We ran rev-vdW-DF2 on HCOOH adsorbed on Ru(0001) precovered with 2.0 CH2CHCHCH2 per nm² (1.02 nm² cell) and found that its shortest bond from adsorbate O to surface Ru is 2.21 Å, its longest O-C bond length within the adsorbate is 1.31 Å, its C-H bond length within the adsorbate is 1.10 Å and its O-H bond length within the adsorbate is 1.05 Å.